DFT results

Formula  System  Functional  Remark  Triplet-to-singlet electronic energy change [eV]
gaseous TiMeCl  name: chloro(methyl)titanium  ωB97M-V//ωB97X-D3(BJ)  the singlet is spin-contaminated, so the true gap is probably about twice this  0.35
gaseous As(SH)  name: (sulfanyl)arsenic  PBE0-D3(BJ)//ωB97X-D3(BJ)  the singlet is spin-contaminated, so the true gap is probably about twice this  0.20
gaseous RhF6⁻  triplet, anion of: rhodium hexafluoride  ωB97M-V//ωB97X-D3(BJ)  the singlet is spin-contaminated, so the true gap is probably about twice this  0.29
gaseous Ir(EtCp)(CO)  name: carbonyl(ethylcyclopentadienyl)iridium  PBE0-D3(BJ)//ωB97X-D3(BJ)  the singlet is spin-contaminated, so the true gap may differ much; a ground state's spin is unsure  0.06
gaseous WF2Cl⁺  triplet, cation of: chlorodifluorotungsten  B2GP-PLYP-D3(BJ)//ωB97X-D3(BJ)  the singlet is spin-contaminated, so the true gap may differ much; a ground state's spin is unsure  0.11
gaseous Ta(OH)2⁻  triplet, anion of: dihydroxotantalum  r²SCAN-D4//ωB97X-D3(BJ)  the singlet is spin-contaminated, so the true gap is probably about twice this  0.01
gaseous Rh(O)H2⁺  triplet, rearranged, cation of: dihydridooxorhodium  B2GP-PLYP-D3(BJ)//ωB97X-D3(BJ)  the singlet is spin-contaminated, so the true gap is probably about twice this  0.11
gaseous IrF3(NH2)⁻  triplet, anion of: amidotrifluoroiridium  ωB97M-V//ωB97X-D3(BJ)  the singlet is spin-contaminated, so the true gap may differ much  0.26
gaseous RuEt⁻  triplet, anion of: ethylruthenium  r²SCAN-D4//ωB97X-D3(BJ)  the singlet is spin-contaminated, so the true gap is probably about twice this  0.54
gaseous OsBr3⁺  triplet, cation of: osmium tribromide  r²SCAN-D4//ωB97X-D3(BJ)  the singlet is spin-contaminated, so the true gap is probably about twice this  0.24
gaseous Ni(OH)(Me-amd)  name: (N,N'-dimethylacetamidinato)(hydroxo)nickel  r²SCAN-D4//ωB97X-D3(BJ)  the singlet is spin-contaminated, so the true gap may differ much  0.37
gaseous Ti(OMe)⁺  triplet, cation of: methoxotitanium  ωB97M-V//ωB97X-D3(BJ)  the singlet is spin-contaminated, so the true gap is probably about twice this  0.35
gaseous Ti(NH2)⁺  triplet, cation of: amidotitanium  r²SCAN-D4//ωB97X-D3(BJ)  the singlet is spin-contaminated, so the true gap is probably about twice this  0.45
gaseous Se(iPr)⁺  triplet, cation of: isopropylselenium  B2GP-PLYP-D3(BJ)//ωB97X-D3(BJ)  the singlet is spin-contaminated, so the true gap is probably about twice this  0.42
gaseous TiCpH  name: (cyclopentadienyl)hydridotitanium  ωB97M-V//ωB97X-D3(BJ)  the singlet is spin-contaminated, so the true gap is probably about twice this  0.31
gaseous Rh(OAc)  name: (acetato)rhodium  ωB97M-V//ωB97X-D3(BJ)  the singlet is spin-contaminated, so the true gap may differ much  0.18
gaseous Al(AsH3)⁻  triplet, anion of: (arsine)aluminium  r²SCAN-D4//ωB97X-D3(BJ)  the singlet is spin-contaminated, so the true gap is probably about twice this  0.10
gaseous TiI⁻  triplet, anion of: titanium monoiodide  B2GP-PLYP-D3(BJ)//ωB97X-D3(BJ)  the singlet is spin-contaminated, so the true gap is probably about twice this  0.54
gaseous MoMeF2⁺  triplet, cation of: difluoro(methyl)molybdenum  r²SCAN-D4//ωB97X-D3(BJ)  the singlet is spin-contaminated, so the true gap is probably about twice this  0.30
gaseous V(OiPr)2⁺  triplet, cation of: diisopropoxovanadium  PBE0-D3(BJ)//ωB97X-D3(BJ)  the singlet is spin-contaminated, so the true gap is probably about twice this  0.34
gaseous MoSF2  name: difluorosulfidomolybdenum  ωB97M-V//ωB97X-D3(BJ)  the singlet is spin-contaminated, so the true gap may differ much  0.19
gaseous TiCl2(NMe2)⁻  triplet, anion of: dichloro(dimethylamido)titanium  PBE0-D3(BJ)//ωB97X-D3(BJ)  the singlet is spin-contaminated, so the true gap may differ much  0.24
gaseous NiF(dmap)  name: (1-dimethylamino-2-propoxo)fluoronickel  PBE0-D3(BJ)//ωB97X-D3(BJ)  the singlet is spin-contaminated, so the true gap may differ much  0.40
gaseous TaOI  name: iodooxotantalum  r²SCAN-D4//ωB97X-D3(BJ)  the singlet is spin-contaminated, so the true gap may differ much; a ground state's spin is unsure  0.08